PBEsol run on PbCl2 (lead chloride), ultrathin sheet, +1% uniaxial strain along a shortest lattice vector finished: average nearest-neighbour interatomic distance = 2.894 angstrom, vertical height h between the lowest and highest atoms = 2.954 angstrom, smallest first-neighbour distance of chlorine = 2.894 angstrom, maximum first-shell bond length around chlorine = 2.898 angstrom
PBE run on monoclinic CdO4Sn2Zn (Cm), on the lattice of ZnSn2GeO4 finished: average nearest-neighbour interatomic distance = 2.155 angstrom, mean bond length between the Cd site and its 2 nearest neighbours = 2.261 angstrom
PBEsol run on tetragonal Rh6TaW (P4/mmm), on the lattice of TaWCo6 finished: average nearest-neighbour interatomic distance = 2.512 angstrom, mean bond length between the Rh site and its 12 nearest neighbours = 2.521 angstrom
r2SCAN run on tetragonal NbO2 (niobium dioxide) (I4_1/a), -2.4% uniaxial strain along [001], other dimensions held finished: average nearest-neighbour interatomic distance = 1.948 angstrom, smallest first-neighbour distance of oxygen = 1.922 angstrom, maximum first-shell bond length around oxygen = 2.146 angstrom
PBEsol run on monoclinic Al3Ga3In2N8 (Pm), -1.5% biaxial strain in the (001) plane, other dimensions held finished: average nearest-neighbour interatomic distance = 1.919 angstrom, smallest first-neighbour distance of nitrogen = 1.854 angstrom, maximum first-shell bond length around nitrogen = 2.159 angstrom
PBE run on orthorhombic CHf2N3Ti2 (Pmm2), +3% biaxial strain in the (010) plane, other dimensions held finished: average nearest-neighbour interatomic distance = 2.218 angstrom, smallest first-neighbour distance of carbon = 2.228 angstrom, maximum first-shell bond length around carbon = 2.308 angstrom
PBEsol run on Li4MoCrO8 (Amm2), -2.4% uniaxial strain along [010], other dimensions held finished: average nearest-neighbour interatomic distance = 1.781 angstrom, smallest first-neighbour distance of oxygen = 1.641 angstrom, maximum first-shell bond length around oxygen = 2.019 angstrom
LDA run on 24R-silicon carbide, +1.2% shear strain between [0001] and [1-100] finished: average nearest-neighbour interatomic distance = 1.876 angstrom, smallest first-neighbour distance of silicon = 1.874 angstrom, maximum first-shell bond length around silicon = 1.886 angstrom
PBEsol run on orthorhombic FeMnNiPt (Pmmm), +4.5% shear strain between [100] and [010] finished: average nearest-neighbour interatomic distance = 2.527 angstrom, smallest first-neighbour distance of nickel = 2.527 angstrom, maximum first-shell bond length around nickel = 2.643 angstrom
PBEsol run on monoclinic ordered CdS0.5Se0.5 (C2/m), on the lattice of Mn2SSe finished: average nearest-neighbour interatomic distance = 2.560 angstrom, mean bond length between the Cd site and its 6 nearest neighbours = 2.581 angstrom
PBE run on hexagonal B2Co3Sc (P6/mmm), +1.5% biaxial strain in the (11-20) plane, other dimensions held finished: average nearest-neighbour interatomic distance = 2.196 angstrom, smallest first-neighbour distance of cobalt = 2.067 angstrom, maximum first-shell bond length around cobalt = 2.074 angstrom
PBE run on LaNi2B2C (I4/mmm), on the lattice of LuNi2B2C finished: average nearest-neighbour interatomic distance = 1.853 angstrom, mean bond length between the La site and its 4 nearest neighbours = 2.455 angstrom
PBE run on MoS2 (molybdenum disulfide), ultrathin sheet, +1.2% biaxial strain in its plane finished: average nearest-neighbour interatomic distance = 2.422 angstrom, vertical height h between the lowest and highest atoms = 3.102 angstrom, smallest first-neighbour distance of molybdenum = 2.422 angstrom, maximum first-shell bond length around molybdenum = 2.422 angstrom
PBEsol run on Hf3Si3N8 (R3), +2.25% shear strain between [0001] and [1-100] finished: average nearest-neighbour interatomic distance = 1.803 angstrom, smallest first-neighbour distance of hafnium = 1.963 angstrom, maximum first-shell bond length around hafnium = 2.204 angstrom
r2SCAN run on monoclinic GeSi10Sn (Cm), -3% biaxial strain in the (100) plane, other dimensions held finished: average nearest-neighbour interatomic distance = 2.321 angstrom, smallest first-neighbour distance of tin = 2.495 angstrom, maximum first-shell bond length around tin = 2.512 angstrom
rev-vdW-DF2 run on Cd2Bi2Te5 (P-3m1), +1.5% uniaxial strain along [1-100], other dimensions held finished: average nearest-neighbour interatomic distance = 2.989 angstrom, smallest first-neighbour distance of cadmium = 2.778 angstrom, maximum first-shell bond length around cadmium = 2.779 angstrom
r2SCAN run on InP3O9 (Cc), -1.5% biaxial strain in the (001) plane, other dimensions held finished: average nearest-neighbour interatomic distance = 1.552 angstrom, smallest first-neighbour distance of oxygen = 1.475 angstrom, maximum first-shell bond length around oxygen = 1.592 angstrom
PBE run on cubic PtSn2 (Fm-3m), on the lattice of PtGa2 finished: average nearest-neighbour interatomic distance = 2.602 angstrom, mean bond length between the Sn site and its 4 nearest neighbours = 2.602 angstrom
PBE run on cubic Li2PbTl (Fm-3m), on the lattice of Li2CdPb finished: average nearest-neighbour interatomic distance = 2.969 angstrom, mean bond length between the Tl site and its 8 nearest neighbours = 2.969 angstrom
PBEsol run on rhombohedral ordered NiGe0.25Si0.75 (R3), -1.5% biaxial strain in the (11-20) plane, other dimensions held finished: average nearest-neighbour interatomic distance = 2.340 angstrom, smallest first-neighbour distance of silicon = 2.315 angstrom, maximum first-shell bond length around silicon = 2.796 angstrom
PBEsol run on rhombohedral CuF6Sn (R-3), +2% uniaxial strain along [0001], other dimensions held finished: average nearest-neighbour interatomic distance = 1.996 angstrom, smallest first-neighbour distance of tin = 1.994 angstrom, maximum first-shell bond length around tin = 1.994 angstrom
PBEsol run on BiS3Sb, ultrathin sheet, +1.6% biaxial strain in its plane finished: average nearest-neighbour interatomic distance = 2.737 angstrom, vertical height h between the lowest and highest atoms = 6.417 angstrom, smallest first-neighbour distance of bismuth = 2.721 angstrom, maximum first-shell bond length around bismuth = 2.958 angstrom
PBE run on Re2S5SeTa, ultrathin sheet, +2.4% uniaxial strain in its plane, at right angles to a shortest lattice vector, other dimensions held finished: average nearest-neighbour interatomic distance = 2.422 angstrom, vertical height h between the lowest and highest atoms = 3.229 angstrom, smallest first-neighbour distance of selenium = 2.540 angstrom, maximum first-shell bond length around selenium = 2.577 angstrom
rev-vdW-DF2 run on hexagonal MoSe4Sn (P-6m2), on the lattice of MoReSe4 finished: average nearest-neighbour interatomic distance = 2.652 angstrom, mean bond length between the Sn site and its 6 nearest neighbours = 2.777 angstrom
PBE run on BiI3 (bismuth triiodide), ultrathin sheet finished: average nearest-neighbour interatomic distance = 3.120 angstrom, vertical height h between the lowest and highest atoms = 3.645 angstrom, lattice parameter a = 7.828 angstrom, mean bond length between the Bi site and its 6 nearest neighbours = 3.120 angstrom
PBEsol run on trigonal CN2NbTi2 (P-3m1), -4.5% biaxial strain in the (0001) plane, other dimensions held finished: average nearest-neighbour interatomic distance = 2.068 angstrom, smallest first-neighbour distance of carbon = 2.064 angstrom, maximum first-shell bond length around carbon = 2.064 angstrom
PBEsol run on NbNO5 (P4/nmm) (remark: doubtful) finished: average nearest-neighbour interatomic distance = 1.501 angstrom, unit-cell parameter c = 3.916 angstrom
PBEsol run on hexagonal CdGa2O6Si (P-6m2), on the lattice of CdIn2SiO6 finished: average nearest-neighbour interatomic distance = 1.931 angstrom, mean bond length between the Ga site and its 6 nearest neighbours = 2.201 angstrom
PBEsol run on monoclinic HfO8Si3 (C2/m), on the lattice of GeSi3O8 finished: average nearest-neighbour interatomic distance = 1.768 angstrom, mean bond length between the Hf site and its 6 nearest neighbours = 1.989 angstrom
PBE run on Pb2BiNbO6 (P4/mmm), on the lattice of Ba2BiNbO6 finished: average nearest-neighbour interatomic distance = 2.272 angstrom, mean bond length between the Pb site and its 12 nearest neighbours = 3.061 angstrom
PBE run on Zn3InAlO6 (R3m), +2% biaxial strain in the (0001) plane, other dimensions held finished: average nearest-neighbour interatomic distance = 1.995 angstrom, smallest first-neighbour distance of oxygen = 1.895 angstrom, maximum first-shell bond length around oxygen = 2.235 angstrom
PBE run on VTe2, sheet finished: average nearest-neighbour interatomic distance = 2.720 angstrom, vertical height h between the lowest and highest atoms = 3.506 angstrom, lattice parameter a = 3.602 angstrom, mean bond length between the V site and its 6 nearest neighbours = 2.720 angstrom